Calculated properties

free pair of neutral scandium and lanthanum atoms, lowest electronic state found, spin-unrestricted / scalar-relativistic r2SCAN / net unpaired electron count at an internuclear distance of 0.35 Å: 2 / net unpaired electron count at an internuclear distance of 0.4 Å: 2 / net unpaired electron count at an internuclear distance of 0.45 Å: 4 / net unpaired electron count at an internuclear distance of 0.5 Å: 2 / net unpaired electron count at an internuclear distance of 0.6 Å: 2 / net unpaired electron count at an internuclear distance of 0.7 Å: 0.00